Simulation summary

formula; system; theory; remark; initial-state Ga 1s core-level shift (CLS) from the mean Ga binding energy in the defect-free film [eV]; ΔEB(Ga 1s, initial state) with respect to the same site in the defect-free cell [eV]
gallium zinc oxide (amorphous, 5 Ga per 1 Zn); "Ga atom (bonded to 5 O; to 4 O without the defect; 2.72 Å from the defect) at interstitial H (charge -1; as a hydroxyl; nearest metals Ga at 2.3 Å, Ga at 2.4 Å, Ga at 2.6 Å, Ga at 2.7 Å and Zn at 3.1 Å)"; DFT (r2SCAN); "not checked against measurements; a learned potential made the glass; metals trap two of the electrons; without the cell's charged background, about 0.2 eV higher per unit of positive charge; with the core hole its sign may differ"; 0.09; -0.12
amorphous-phase Ga2O3; "Ga atom (neighbours O at 1.90, 1.90, 1.93, 2.01 and 2.03 Å; nearest metal Ga at 2.86 Å; 3.57 Å from the defect) at an O vacancy (charge +2; the missing O was bonded to 3 Ga; nearest metals Ga at 1.4 Å, Ga at 2.0 Å, Ga at 2.3 Å, Ga at 2.7 Å and Ga at 3.3 Å)"; DFT (r2SCAN); "not checked against measurements; a learned potential made the glass; without the cell's charged background, about 0.2 eV higher per unit of positive charge; with the core hole its sign may differ"; 0.00; 0.34
gallium zinc oxide (amorphous, 2 Ga per 1 Zn); "Ga atom (bonded to 4 O; 3.83 Å from the defect) at an O vacancy holding two H (charge +2; as one H on metal and a hydroxyl; the missing O was bonded to 2 Ga and 1 Zn; nearest metals Ga at 1.8 Å, Ga at 1.9 Å, Zn at 3.2 Å, Ga at 3.4 Å and Ga at 3.5 Å)"; DFT (r2SCAN); "not checked against measurements; a learned potential made the glass; without the cell's charged background, about 0.2 eV higher per unit of positive charge; with the core hole its sign may differ"; -0.15; 0.07
amorphous In-Ga oxide (In:Ga = 1:5); "Ga atom (bonded to 4 O; 2.30 Å from the defect) at interstitial H (charge -1; as H on metal; nearest metals In at 1.7 Å, Ga at 2.3 Å, Ga at 2.7 Å, Ga at 2.9 Å and Ga at 3.0 Å)"; DFT (r2SCAN); "not checked against measurements; a learned potential made the glass; usually not the lowest form at this charge; includes a lasting rearrangement of the glass; without the cell's charged background, about 0.2 eV higher per unit of positive charge; with the core hole its sign may differ"; -0.12; -0.04
indium gallium oxide (amorphous, 1 In per 2 Ga); "Ga atom (bonded to 4 O; 2.87 Å from the defect) at an O vacancy holding one H (charge -1; as H on metal; the missing O was bonded to 3 Ga; nearest metals Ga at 1.6 Å, In at 2.2 Å, Ga at 2.3 Å, Ga at 2.9 Å and Ga at 3.4 Å)"; DFT (r2SCAN); "not checked against measurements; a learned potential made the glass; metals trap two of the electrons, and in HSE06 such forms are almost never as stable as charge +1; without the cell's charged background, about 0.2 eV higher per unit of positive charge; with the core hole its sign may differ"; 0.05; -0.09
amorphous In-Ga-Zn oxide (In:Ga:Zn = 1:4:1); "Ga atom (bonded to 5 O; to 6 O without the defect; 2.35 Å from the defect) at an O vacancy holding one H (charge +1; as H on metal; the missing O was bonded to 3 Ga; nearest metals Ga at 1.7 Å, Ga at 1.9 Å, Ga at 2.4 Å, Ga at 3.6 Å and Ga at 3.8 Å)"; DFT (r2SCAN); "not checked against measurements; a learned potential made the glass; without the cell's charged background, about 0.2 eV higher per unit of positive charge; with the core hole its sign may differ"; 0.27; 0.44
amorphous Ga-Zn oxide (Ga:Zn = 1:1); "Ga atom (bonded to 5 O and 1 H; to 5 O without the defect; 1.80 Å from the defect) at interstitial H (charge -1; as H on metal; nearest metals Zn at 1.7 Å, Ga at 1.8 Å, Zn at 3.1 Å, Zn at 3.2 Å and Ga at 3.2 Å)"; DFT (r2SCAN); "not checked against measurements; a learned potential made the glass; usually not the lowest form at this charge; without the cell's charged background, about 0.2 eV higher per unit of positive charge; with the core hole its sign may differ"; -0.33; -0.42
gallium zinc oxide (amorphous, 1 Ga per 5 Zn); "Ga atom (bonded to 4 O; 3.11 Å from the defect) at an O vacancy with one H 2.3 Å away (charge -1; as H on metal; the missing O was bonded to 1 Ga and 3 Zn; the metals nearest to the vacant site are Zn at 1.3 Å, Ga at 1.5 Å, Zn at 2.0 Å, Zn at 2.4 Å and Zn at 3.5 Å)"; DFT (r2SCAN); "not checked against measurements; a learned potential made the glass; metals trap two of the electrons, and in HSE06 such forms are almost never as stable as charge +1; without the cell's charged background, about 0.2 eV higher per unit of positive charge; with the core hole its sign may differ"; -0.04; 0.11
indium gallium oxide (amorphous, 1 In per 1 Ga); "Ga atom (bonded to 5 O; 3.94 Å from the defect) at an O vacancy with one H 3.2 Å away (charge -1; as H on metal; the missing O was bonded to 1 In and 2 Ga; the metals nearest to the vacant site are In at 1.7 Å, Ga at 1.7 Å, Ga at 2.2 Å, Ga at 2.6 Å and Ga at 3.5 Å)"; DFT (r2SCAN); "not checked against measurements; a learned potential made the glass; metals trap two of the electrons, and in HSE06 such forms are almost never as stable as charge +1; includes a lasting rearrangement of the glass; without the cell's charged background, about 0.2 eV higher per unit of positive charge; with the core hole its sign may differ"; 0.20; 0.15
amorphous InGaZnO_x (In/Ga/Zn molar ratio 1/2/1); "Ga atom (bonded to 4 O; 3.71 Å from the defect) at interstitial H (charge -1; as a hydroxyl; nearest metals In at 2.5 Å, Zn at 2.6 Å, In at 2.7 Å, In at 2.7 Å and Zn at 2.8 Å)"; DFT (r2SCAN); "not checked against measurements; a learned potential made the glass; it may ionize in a larger cell; metals trap two of the electrons, and in HSE06 such forms are almost never as stable as charge +1; includes a lasting rearrangement of the glass; without the cell's charged background, about 0.2 eV higher per unit of positive charge; with the core hole its sign may differ"; -0.07; 0.03
amorphous In-Ga oxide (In:Ga = 2:1); "Ga atom (bonded to 4 O; 3.27 Å from the defect) at an O vacancy holding one H (charge -1; as H on metal; the missing O was bonded to 3 In and 1 Ga; nearest metals In at 1.9 Å, Ga at 2.1 Å, In at 2.1 Å, In at 2.6 Å and In at 3.3 Å)"; DFT (r2SCAN); "not checked against measurements; a learned potential made the glass; the structure isn't a minimum in HSE06; it may ionize in a larger cell; metals trap two of the electrons, and in HSE06 such forms are almost never as stable as charge +1; without the cell's charged background, about 0.2 eV higher per unit of positive charge; with the core hole its sign may differ"; -0.18; -0.29
amorphous InGaZnO_x (In/Ga/Zn molar ratio 1/3/2); "Ga atom (bonded to 5 O; 1.99 Å from the defect) at an O vacancy with one H 3.9 Å away (charge -1; as H on metal; the missing O was bonded to 1 Ga and 3 Zn; the metals nearest to the vacant site are Ga at 1.6 Å, Zn at 1.6 Å, Ga at 2.0 Å, Ga at 3.2 Å and Ga at 3.3 Å)"; DFT (r2SCAN); "not checked against measurements; a learned potential made the glass; it may ionize in a larger cell; metals trap two of the electrons, and in HSE06 such forms are almost never as stable as charge +1; without the cell's charged background, about 0.2 eV higher per unit of positive charge; with the core hole its sign may differ"; -0.22; -0.25
amorphous In-Ga-Zn oxide (In:Ga:Zn = 2:3:1); "Ga atom (bonded to 4 O; 1.97 Å from the defect) at an O vacancy (charge +2; the missing O was bonded to 1 In and 2 Ga; nearest metals Ga at 2.0 Å, In at 2.0 Å, Ga at 3.0 Å, Ga at 3.1 Å and Ga at 3.5 Å)"; DFT (r2SCAN); "not checked against measurements; a learned potential made the glass; without the cell's charged background, about 0.2 eV higher per unit of positive charge; with the core hole its sign may differ"; 0.54; 0.45
gallium zinc oxide (amorphous, 1 Ga per 2 Zn); "Ga atom (with a share of the trapped electrons; neighbours O at 1.86, 1.87 and 1.92 Å; nearest metal Ga at 2.62 Å; 1.56 Å from the defect) at an O vacancy (charge 0; the missing O was bonded to 3 Ga and 1 Zn; nearest metals Ga at 1.6 Å, Ga at 1.7 Å, Ga at 2.1 Å, Zn at 2.4 Å and Ga at 3.1 Å)"; DFT (r2SCAN); "not checked against measurements; a learned potential made the glass; with the core hole its sign may differ"; 0.28; 0.08
amorphous InGaZnO_x (In/Ga/Zn molar ratio 3/2/1); "Ga atom (with a share of the trapped electrons; neighbours O at 1.90 and 1.90 Å; nearest metal Zn at 2.55 Å; 2.42 Å from the defect) at an O vacancy holding one H (charge -1; as H on metal; the missing O was bonded to 2 In and 1 Ga; nearest metals In at 1.9 Å, In at 2.1 Å, Ga at 2.4 Å, Ga at 3.3 Å and Ga at 3.4 Å)"; DFT (r2SCAN); "not checked against measurements; a learned potential made the glass; it may ionize in a larger cell; metals trap two of the electrons, and in HSE06 such forms are almost never as stable as charge +1; without the cell's charged background, about 0.2 eV higher per unit of positive charge; with the core hole its sign may differ"; 0.04; 0.08
amorphous InGaZnO_x (In/Ga/Zn molar ratio 4/1/1); "Ga atom (neighbours O at 1.91, 1.94, 2.01 and 2.08 Å; H at 1.55 Å; nearest metal In at 3.04 Å; 1.55 Å from the defect) at interstitial H (charge -1; as H on metal; nearest metals Ga at 1.6 Å, In at 2.8 Å, In at 3.1 Å, In at 3.3 Å and Ga at 3.3 Å)"; DFT (r2SCAN); "not checked against measurements; a learned potential made the glass; usually not the lowest form at this charge; without the cell's charged background, about 0.2 eV higher per unit of positive charge; with the core hole its sign may differ"; -0.55; -0.78